| Crystal | Symmetry | Theory | Mixing energy relative to In$_5$P$_3$Sb$_2$ and Al$_5$P$_3$Sb$_2$ in the Cm structure [meV per atom] |
|---|---|---|---|
| monoclinic ordered Al$_{0.4}$In$_{0.6}$P$_{0.6}$Sb$_{0.4}$ | Cm, monoclinic | r2SCAN | 10.83 |